Computed values

Task: estimate the DFT-r2SCAN result for ScRh2IrB [P4/mmm] (remark: metallic, and in good metals electrons carry most of the heat).
Answer: ratio of bulk modulus to shear modulus 2.01, longitudinal speed of sound 5.89 km s⁻¹, transverse elastic wave velocity vt 3.22 km s⁻¹, average elastic wave velocity vm 3.59 km s⁻¹, θ_Debye 446 K and minimum phonon thermal conductivity 1.2 W/(m K)

Task: estimate the DFT-r2SCAN result for VNi2 [Cmcm] (remark: metallic, and in good metals electrons carry most of the heat).
Answer: ratio of bulk modulus to shear modulus 2.47, longitudinal speed of sound 6.43 km s⁻¹, transverse elastic wave velocity vt 3.30 km s⁻¹, average elastic wave velocity vm 3.69 km s⁻¹, θ_Debye 491 K and minimum phonon thermal conductivity 1.4 W/(m K)